CoMoO₄Cl in P4/nmm / r2SCAN+U+rVV10 / electron DOS mass mde: 9.0 m_e / effective density of states for electrons at T = 300 K: 6.8e+20 per cm³ / E(next same-spin CB) − E(lowest CB): 0.00 eV / hole effective mass mh*: 6.3 m_e / hole DOS mass mdh: 7.5 m_e / valence band effective density of states Nv at 300 K: 5.1e+20 per cm³
Ag₂Hg₇P₈Br₆ in C2/m / r2SCAN / electron DOS mass mde: 0.99 m_e / effective density of states for electrons at T = 300 K: 2.5e+19 per cm³ / energy separation between the two lowest conduction bands: 0.68 eV / hole effective mass mh*: 0.83 m_e / hole DOS mass mdh: 1.6 m_e / valence band effective density of states Nv at 300 K: 5e+19 per cm³
CoSn2V3(PO4)6 in P1 / r2SCAN+U / electron DOS mass mde: 10 m_e / effective density of states for electrons at T = 300 K: 8.4e+20 per cm³ / E(next same-spin CB) − E(lowest CB): 0.01 eV / energy separation to the opposite-spin conduction band minimum: 0.83 eV / hole effective mass mh*: 11 m_e / hole DOS mass mdh: 5.6 m_e
BiAsO₄ in I4₁/amd / r2SCAN / electron DOS mass mde: 4.2 m_e / effective density of states for electrons at T = 300 K: 2.1e+20 per cm³ / energy separation between the two lowest conduction bands: 0.00 eV / hole effective mass mh*: 0.95 m_e / hole DOS mass mdh: 3.4 m_e / valence band effective density of states Nv at 300 K: 1.6e+20 per cm³
ZnO in P6₃mc / r2SCAN / electron DOS mass mde: 0.19 m_e / effective density of states for electrons at T = 300 K: 2.1e+18 per cm³ / energy separation between the two lowest conduction bands: 1.12 eV / hole effective mass mh*: 2.1 m_e / hole DOS mass mdh: 3.3 m_e / valence band effective density of states Nv at 300 K: 1.5e+20 per cm³; vs measured: ZnO (wurtzite, P63mc): hole mass 0.59 m_e
ZnBeTe₂ in Cm / r2SCAN+rVV10 / electron DOS mass mde: 1.7 m_e / effective density of states for electrons at T = 300 K: 5.3e+19 per cm³ / energy separation between the two lowest conduction bands: 0.02 eV / hole effective mass mh*: 0.40 m_e / hole DOS mass mdh: 0.65 m_e / valence band effective density of states Nv at 300 K: 1.3e+19 per cm³
YHBrCl in R3m / r2SCAN+rVV10 / electron DOS mass mde: 5.8 m_e / effective density of states for electrons at T = 300 K: 3.5e+20 per cm³ / energy separation between the two lowest conduction bands: 0.00 eV / hole effective mass mh*: 1.6 m_e / hole DOS mass mdh: 2.5 m_e / valence band effective density of states Nv at 300 K: 9.9e+19 per cm³
Mg₃₀MnVO₃₂ in P4/mmm / r2SCAN+U / electron DOS mass mde: 0.27 m_e / effective density of states for electrons at T = 300 K: 3.5e+18 per cm³ / E(next same-spin CB) − E(lowest CB): 0.88 eV / energy separation to the opposite-spin conduction band minimum: 0.04 eV / hole DOS mass mdh: 22 m_e / valence band effective density of states Nv at 300 K: 2.7e+21 per cm³
Na2Ca3Ta2O9 in R32 / r2SCAN / electron DOS mass mde: 0.83 m_e / effective density of states for electrons at T = 300 K: 1.9e+19 per cm³ / energy separation between the two lowest conduction bands: 0.98 eV / hole effective mass mh*: 4.0 m_e / hole DOS mass mdh: 8.4 m_e / valence band effective density of states Nv at 300 K: 6.1e+20 per cm³
K₂Bi₂SnSe₆ in P-31m / r2SCAN+rVV10 / electron DOS mass mde: 1.7 m_e / effective density of states for electrons at T = 300 K: 5.7e+19 per cm³ / energy separation between the two lowest conduction bands: 1.49 eV / hole effective mass mh*: 0.70 m_e / hole DOS mass mdh: 4.7 m_e / valence band effective density of states Nv at 300 K: 2.5e+20 per cm³
BN in P-6m2 / r2SCAN+rVV10 / electron DOS mass mde: 4.1 m_e / effective density of states for electrons at T = 300 K: 2.1e+20 per cm³ / energy separation between the two lowest conduction bands: 0.64 eV / hole effective mass mh*: 1.9 m_e / hole DOS mass mdh: 7.3 m_e / valence band effective density of states Nv at 300 K: 4.9e+20 per cm³
GdSiO in R-3m / r2SCAN / electron DOS mass mde: 1.3 m_e / effective density of states for electrons at T = 300 K: 3.8e+19 per cm³ / E(next same-spin CB) − E(lowest CB): 0.03 eV / hole effective mass mh*: 1.0 m_e / hole DOS mass mdh: 2.4 m_e / valence band effective density of states Nv at 300 K: 9.3e+19 per cm³